{"formula": "tetragonal AgLi2AsSe4", "sg": "I-42m", "xc": "MVS", "conduction-band effective mass [m_0]": 0.46}
{"formula": "BeHg3S4", "sg": "I-42m", "xc": "WC", "conduction-band effective mass [m_0]": 0.06}
{"formula": "monoclinic GaCdAgTe2Se", "sg": "Cc", "xc": "r2SCAN meta-GGA", "conduction-band effective mass [m_0]": 0.07}
{"formula": "orthorhombic TaBaNO2", "sg": "Imma", "xc": "GGA-PBEsol", "conduction-band effective mass [m_0]": 0.31}
{"formula": "monoclinic ordered In0.5Ga0.5S0.25Se0.75", "sg": "Pm", "case": "two-dimensional structure, 1 layer", "xc": "r²SCAN+D3(BJ)", "conduction-band effective mass [m_0]": 0.23}
{"formula": "monoclinic ordered Si0.5Ge0.5C", "sg": "Cm", "xc": "GGA-PBEsol", "conduction-band effective mass [m_0]": 0.46}
{"formula": "tetragonal ordered MgSn0.5Si0.5As2", "sg": "I-4", "xc": "mTASK", "conduction-band effective mass [m_0]": 0.49}
{"formula": "TaCl3Br", "sg": "C2/m", "xc": "rev-vdW-DF2", "conduction-band effective mass [m_0]": 1.89}
{"formula": "monoclinic Al3Ga2InP6", "sg": "C2", "xc": "r2SCAN meta-GGA", "conduction-band effective mass [m_0]": 0.39}
{"formula": "monoclinic CdPbOCl2", "sg": "P2_1/c", "xc": "r2SCAN meta-GGA", "conduction-band effective mass [m_0]": 0.76}
{"formula": "In2Al10P4Bi3As5", "sg": "P1", "xc": "GGA-PBEsol", "conduction-band effective mass [m_0]": 0.09}
{"formula": "orthorhombic ZnSiO3", "sg": "Amm2", "xc": "GGA-PBEsol", "conduction-band effective mass [m_0]": 0.41}
{"formula": "Na2AlScSe4", "sg": "P2/m", "xc": "HSE06 hybrid DFT", "conduction-band effective mass [m_0]": 0.39}
{"formula": "triclinic ordered Cd0.8Zn0.2Se0.8S0.2", "sg": "P1", "xc": "PBEsol+D3(BJ)", "conduction-band effective mass [m_0]": 0.07}
{"formula": "monoclinic GaSc5N6", "sg": "C2/m", "xc": "r2SCAN meta-GGA", "remark": "doubtful", "conduction-band effective mass [m_0]": 0.32}
{"formula": "triclinic Rb4SiO4", "sg": "P-1", "xc": "r2SCAN meta-GGA", "conduction-band effective mass [m_0]": 0.45}